Computed values

When ErMn₂AlAs (space group I4mm) is calculated with SevenNet-0 (machine-learned potential), the B_0 is 87 GPa.
When LuYZrTa (space group Pmm2) (at 4 GPa) is calculated with TPSS, the DOS near E_F (about ±0.2 eV) is 0.965 states/eV per atom and the average v_F is 2.551 10⁵ m/s.
We ran B3LYP on YScGaN₃ (space group P3m1) and found that its theoretical band gap is 2.32 eV.
We ran PBEsol on anatase HfO₂ (space group I4₁/amd) (-0.5% biaxial strain in the (001) plane) and found that its strain energy per atom is 0.701 meV per atom and its ⟨σ_∥⟩ (tension positive) is -1.482 GPa.
We ran PBEsol on a sheet of Na2H6SnSe6 (remark: doubtful) and found that its directional harmonic mean hole mass ⟨1/m_h*⟩⁻¹ is 1.280 mₑ.
When ordered In₀.₅Al₁.₅O₃ (space group R3̄) is calculated with PBEsol, the ρ_calc is 5.065 g/cm³, the average nearest-neighbor distance is 1.900 angstrom, the unit cell dimension a is 4.963 angstrom, the lattice parameter c is 26.91 angstrom and the average distance from the Al site to its 6 nearest neighbors is 1.948 angstrom.
When TlBi (space group Pm-3m) (at 0.5 GPa) is calculated with PBEsol, the cell volume per atom is 29.0 Å^3/atom.
When ordered ZnS₀.₅Se₀.₅ (space group P3m1) is calculated with PBE+D3, the average electron effective mass is 0.13 mₑ.